[LDA on r2SCAN+rVV10 geometries] Si(Hf) substitutional point defect at the 180° domain wall with (010) wall plane in FE orthorhombic Pca2_1 HfO₂, with the tetragonal pattern reversed and the polar layers in register, which is locally Pbca, at +1% biaxial strain across the polar axis, charge 0, defect at (0, 0, 0) of the non-polar parent's cell, one defect per 53 Å² of wall (remark: not checked against measurements): binding energy to the wall (positive if they attract) = -0.002 eV, size of its energy difference between the two domains = 0.000 eV
[LDA on r2SCAN+rVV10 geometries] B(Hf) substitutional point defect at the 180° domain wall with (010) wall plane in FE orthorhombic Pca2_1 Hf₀.₅Zr₀.₅O₂, with the tetragonal pattern reversed and the polar layers in register, which is locally Pbca, cations ordered in planes that alternate along c, charge -1, defect at (0, 0, 0) of the non-polar parent's cell, one defect per 53 Å² of wall (remark: not checked against measurements; uncorrected for its images' field, which can attract the wall): binding energy to the wall (positive if they attract) = 0.180 eV, size of its energy difference between the two domains = 0.001 eV
[HSE06 on r2SCAN+rVV10 geometries] La_Hf–V_O pair at the 180° domain wall lying in the (100) plane of the polar o-phase (Pca2₁) of Hf₀.₅Zr₀.₅O₂, with the tetragonal pattern reversed and the polar layers in register, cations ordered in planes that alternate along c, charge +1, defect at (0, 0, 0) and (-0.25, -0.25, 0.25) of the non-polar parent's cell, 3-fold O site, one defect per 51 Å² of wall (remark: not checked against measurements; a lower state, in which the wall leaves or distant rows reverse, isn't counted; the wall slides freely from some places; the wall is held partway through a step, so it depends on the defects' spacing; uncorrected for its images' field, which can attract the wall): binding energy to the wall (positive if they attract) = 1.151 eV
[r2SCAN+rVV10] Ti(Hf) substitutional point defect at the 180° domain wall with (010) wall plane in FE orthorhombic Pca2_1 Hf₀.₅Zr₀.₅O₂, with the tetragonal pattern reversed and the polar layers in register, which is locally Pbca, cations ordered in planes that alternate along c, charge 0, defect at (0, 0, 0) of the non-polar parent's cell, one defect per 53 Å² of wall (remark: not checked against measurements): binding energy to the wall (positive if they attract) = -0.004 eV, size of its energy difference between the two domains = 0.000 eV
[LDA on r2SCAN+rVV10 geometries] V_O at the 180° (100) domain wall in orthorhombic Pca2_1 HfO₂, with the tetragonal pattern reversed and the polar layers in register, charge 0, defect at (0.25, 0.25, 0.25) of the non-polar parent's cell, 4-fold O site, one defect per 51 Å² of wall (remark: not checked against measurements): binding energy to the wall (positive if they attract) = 0.107 eV, size of its energy difference between the two domains = 0.000 eV
[r2SCAN+rVV10] Y_Hf–V_O pair at the 180° domain wall lying in the (100) plane of the polar o-phase (Pca2₁) of HfO₂, with the tetragonal pattern kept and the polar layers in register, charge +1, defect at (0.5, 0, 0.5) and (0.25, -0.25, 0.75) of the non-polar parent's cell, 3-fold O site, one defect per 51 Å² of wall (remark: not checked against measurements; the wall slides freely from some places; the fixed cell favours places midway through a step; uncorrected for its images' field, which can attract the wall): binding energy to the wall (positive if they attract) = 0.616 eV
[HSE06 on r2SCAN+rVV10 geometries] Si(Hf) substitutional point defect at the 180° domain wall with (010) wall plane in FE orthorhombic Pca2_1 Hf₀.₅Zr₀.₅O₂, with the tetragonal pattern kept and the polar layers in register, cations ordered in planes that alternate along c, at +1% biaxial strain across the polar axis, charge 0, defect at (0, 0, 0) of the non-polar parent's cell, one defect per 53 Å² of wall (remark: not checked against measurements; the defect partly reverses its neighbours; the wall slides freely from some places): binding energy to the wall (positive if they attract) = 0.695 eV
[PBEsol on r2SCAN+rVV10 geometries] Sc substituting for Al paired with an N vacancy at the 180° domain wall on (10-10) in wurtzite AlN, the zigzag inversion boundary IDB*, charge +1, defect at (0.333, 0.667, 0) and (0.333, 0.667, 0.5) of the non-polar parent's cell, one defect per 93 Å² of wall (remark: not checked against measurements; uncorrected for its images' field, which can attract the wall): binding energy to the wall (positive if they attract) = 0.232 eV, size of its energy difference between the two domains = 0.183 eV
[r2SCAN on r2SCAN+rVV10 geometries] F(O) substitutional point defect at the 180° domain wall with (010) wall plane in FE orthorhombic Pca2_1 HfO₂, with the tetragonal pattern reversed and the polar layers in register, which is locally Pbca, charge +1, defect at (0.25, 0.75, 0.25) of the non-polar parent's cell, 3-fold O site, one defect per 53 Å² of wall (remark: not checked against measurements; uncorrected for its images' field, which can attract the wall): binding energy to the wall (positive if they attract) = 0.001 eV, size of its energy difference between the two domains = 0.000 eV
[HSE06 on r2SCAN+rVV10 geometries] Ce(Hf) substitutional point defect at the 180° domain wall with (010) wall plane in FE orthorhombic Pca2_1 Hf₀.₅Zr₀.₅O₂, with the tetragonal pattern reversed and the polar layers in register, which is locally Pbca, cations ordered in planes that alternate along c, charge 0, defect at (0, 0, 0) of the non-polar parent's cell, one defect per 53 Å² of wall (remark: not checked against measurements): binding energy to the wall (positive if they attract) = 0.015 eV, size of its energy difference between the two domains = 0.000 eV
[r2SCAN+rVV10] Sc in place of Ga at the 180° domain wall on (21-30) in wurtzite GaN, an IDB* with a kink every 2½ cells, whose step moves those kinks, charge 0, one defect per 87 Å² of wall (remark: not checked against measurements): binding energy to the wall (positive if they attract) = 0.128 eV, size of its energy difference between the two domains = 0.000 eV
[r2SCAN on r2SCAN+rVV10 geometries] aluminum substituting for gallium at the 180-degree domain wall on (21-30) in wurtzite GaN, an IDB* with a kink every 2½ cells, whose step moves those kinks, charge 0, one defect per 87 Å² of wall (remark: not checked against measurements): binding energy to the wall (positive if they attract) = 0.062 eV, size of its energy difference between the two domains = 0.000 eV
[r2SCAN+rVV10] N(O) substitutional point defect at the 180° domain wall with (010) wall plane in FE orthorhombic Pca2_1 Hf₀.₅Zr₀.₅O₂, with the tetragonal pattern kept and the polar layers in register, cations ordered in planes that alternate along c, at +1% biaxial strain across the polar axis, charge -1, defect at (0.25, 0.75, 0.25) of the non-polar parent's cell, 3-fold O site, one defect per 53 Å² of wall (remark: not checked against measurements; the wall slides freely from some places; the wall is held partway through a step, so it depends on the defects' spacing; uncorrected for its images' field, which can attract the wall): binding energy to the wall (positive if they attract) = 0.134 eV
[LDA on r2SCAN+rVV10 geometries] La_Hf–V_O pair at the 180° domain wall lying in the (010) plane of the polar o-phase (Pca2₁) of HfO₂, with the tetragonal pattern reversed and the polar layers in register, which is locally Pbca, charge +1, defect at (0, 0, 0) and (-0.25, -0.25, -0.25) of the non-polar parent's cell, 3-fold O site, one defect per 53 Å² of wall (remark: not checked against measurements; the defect changes its form as the wall passes; a layer can be half reversed, so the wall's places are only nominal; uncorrected for its images' field, which can attract the wall): binding energy to the wall (positive if they attract) = -0.019 eV
[LDA on r2SCAN+rVV10 geometries] O-site F dopant at a head-to-tail 90° domain wall on the (101) plane of tetragonal PbTiO₃, charge +1, defect at (0.5, 0, 0.5) of the non-polar parent's cell, one defect per 89 Å² of wall (remark: not checked against measurements; the periodic cell distorts the wall's potential step; uncorrected for its images' field, which can attract the wall): binding energy to the wall (positive if they attract) = 0.077 eV, size of its energy difference between the two domains = 0.003 eV
[LDA on r2SCAN+rVV10 geometries] Ti-site Mn dopant at a head-to-tail 90° domain wall on the (101) plane of tetragonal PbTiO₃, charge 0, defect at (0.5, 0.5, 0.5) of the non-polar parent's cell, one defect per 89 Å² of wall (remark: not checked against measurements): binding energy to the wall (positive if they attract) = 0.077 eV, size of its energy difference between the two domains = 0.006 eV
[r2SCAN on r2SCAN+rVV10 geometries] Y in place of Al at the 180° domain wall on (10-10) in wurtzite AlN, the zigzag inversion boundary IDB*, charge 0, one defect per 185 Å² of wall (remark: not checked against measurements): binding energy to the wall (positive if they attract) = 0.076 eV, size of its energy difference between the two domains = 0.000 eV
[PBEsol on r2SCAN+rVV10 geometries] Ti-site In dopant at a head-to-tail 90° domain wall on the (101) plane of tetragonal PbTiO₃, charge -1, defect at (0.5, 0.5, 0.5) of the non-polar parent's cell, one defect per 89 Å² of wall (remark: not checked against measurements; the periodic cell distorts the wall's potential step; uncorrected for its images' field, which can attract the wall): binding energy to the wall (positive if they attract) = 0.103 eV, size of its energy difference between the two domains = 0.000 eV
[r2SCAN+rVV10] Sc in place of Al paired with O in place of N at the 180° domain wall on (21-30) in wurtzite AlN, an IDB* with a kink every 2½ cells, whose step moves those kinks, charge +1, defect at (0.333, 0.667, 0) and (-0.333, 0.333, 0) of the non-polar parent's cell, one defect per 82 Å² of wall (remark: not checked against measurements; uncorrected for its images' field, which can attract the wall): binding energy to the wall (positive if they attract) = 0.185 eV, size of its energy difference between the two domains = 0.000 eV
[LDA on r2SCAN+rVV10 geometries] beryllium substituting for aluminum at the 180-degree domain wall on (11-20) in wurtzite AlN, the armchair inversion boundary, charge -1, one defect per 107 Å² of wall (remark: not checked against measurements; uncorrected for its images' field, which can attract the wall): binding energy to the wall (positive if they attract) = 0.120 eV, size of its energy difference between the two domains = 0.000 eV
[PBEsol on r2SCAN+rVV10 geometries] Ca in place of Pb at the 180° domain wall on (100) in tetragonal PbTiO3, with a and b clamped to SrTiO3, charge 0, defect at (0, 0, 0) of the non-polar parent's cell, one defect per 65 Å² of wall (remark: not checked against measurements): binding energy to the wall (positive if they attract) = -0.002 eV, size of its energy difference between the two domains = 0.001 eV
[r2SCAN+rVV10] Al_Hf–V_O pair at the 180° domain wall lying in the (100) plane of the polar o-phase (Pca2₁) of Hf₀.₅Zr₀.₅O₂, with the tetragonal pattern reversed and the polar layers in register, cations ordered in planes that alternate along c, charge +1, defect at (0, 0, 0) and (-0.25, -0.25, 0.25) of the non-polar parent's cell, 3-fold O site, one defect per 51 Å² of wall (remark: not checked against measurements; the wall slides freely from some places; uncorrected for its images' field, which can attract the wall): binding energy to the wall (positive if they attract) = 0.738 eV
[HSE06 on r2SCAN+rVV10 geometries] vacant N site at the (10-10)-oriented 180° domain wall in w-AlN, the zigzag inversion boundary IDB*, at +4% biaxial strain across the polar axis, charge +1, one defect per 94 Å² of wall (remark: not checked against measurements; uncorrected for its images' field, which can attract the wall): binding energy to the wall (positive if they attract) = 0.147 eV, size of its energy difference between the two domains = 0.000 eV
[r2SCAN on r2SCAN+rVV10 geometries] Ta in place of Hf paired with N in place of O at the 180° domain wall on (010) in polar orthorhombic (Pca21) HfO2, with the tetragonal pattern reversed and the polar layers in register, which is locally Pbca, charge 0, defect at (0, 0, 0) and (0.25, -0.25, 0.25) of the non-polar parent's cell, 3-fold O site, one defect per 53 Å² of wall (remark: not checked against measurements): binding energy to the wall (positive if they attract) = 0.089 eV, size of its energy difference between the two domains = 0.000 eV